Computed values

Within PBEsol at r²SCAN's lattice, the Te-O pair (Te_Si–O_i) in silicon-I (charge +2, C1 but nearly Cs symmetry, local vibrational mode: the 2nd highest of 2, mostly of atoms other than the defect's O) is found to have a harmonic vibrational frequency (64-site supercell, single k-point) of 622 cm-1.
The band of the bend of OH bonded to Si (mixed with the Si-O stretch of OH bonded to Si; motion of the slab's own bonds; the 3rd highest in wavenumber of 3 such; one mode per cell) at the reacting site before the step O-H* + Si(nPr)(OMe)3 → O-Si(nPr)(OMe)2* + MeOH on amorphous SiO2 surface model (OH coverage = 4.1 nm⁻²) (1.5 nm² cell) was studied in r²SCAN+rVV10 (remark: such values missed their lab check in r2SCAN+rVV10; one small patch, and a learned potential made the glass; less sure, as it couples to atoms that were held), where its band position (harmonic approximation) equals 830 cm-1.